Compound & Symmetry & Method & Average volume per atom [Å³/atom] \\
\hline
AgAl5 & Pmmm & MS-B86bl & 17 \\